Computed values

compound, case, theory, remark, domain wall width w_shear (FK model) [nm]
bilayer of H-WSTe (Te-W-S from the bottom) on H-WSTe (S-W-Te from the bottom) sliding from AbA BcB to AbA CaC stacking, "atomic planes listed from the bottom, A/B/C for anions and a/b/c for cations", r2SCAN+rVV10, this method missed its lab check, 4.89
a parallel bilayer of GaS sliding from AbbA BccB to AbbA CaaC stacking, "at -2% biaxial strain, sites lettered from the bottom, anions in capitals", r2SCAN+rVV10, this method missed its lab check, 4.74
AcBbA BcCaB to AcBbA CaAbC sliding transition in a bilayer of α-In2Se3-type In2S3 with the fourfold sides facing, "strain: +4% biaxial, stacking order: bottom → top, anions: uppercase", optB86b-vdW, the same calculation in r2SCAN+rVV10 missed its lab check, 2.81